r2SCAN+U gives Ca8PbZnFe6Si16O48 in C2 a shear modulus of 51 GPa and a Young's modulus of 132 GPa.
DFT-r2SCAN predicts that BaRhBi in C2/m has a shear modulus of 18 GPa and a Young's modulus of 46 GPa.
DFT-r2SCAN gives Sc3O4Br in Pmmn a shear modulus of 28 GPa and a Young's modulus of 70 GPa.
DFT-r2SCAN predicts that zinc blende CoO has a shear modulus of 37 GPa and a Young's modulus of 103 GPa. In experiments on CoO (cubic, Fm-3m), the Young's modulus is 186 GPa (polycrystal, 293 K). In experiments on CoO (rock salt, Fm-3m), the shear modulus is 72 GPa (single crystal, 300 K, Hill average from single-crystal constants, resonance).
DFT-r2SCAN predicts that PmIr2P2 in P4/nmm has a shear modulus of 88 GPa and a Young's modulus of 230 GPa.
DFT-r2SCAN predicts that Sc2PdGe in Fm-3m has a shear modulus of 37 GPa and a Young's modulus of 101 GPa.
DFT-r2SCAN predicts that ScTi2PtN in I4/mcm has a shear modulus of 100 GPa and a Young's modulus of 255 GPa.
DFT-r2SCAN gives Lu2ZrO5 in C2/c a shear modulus of 67 GPa and a Young's modulus of 178 GPa.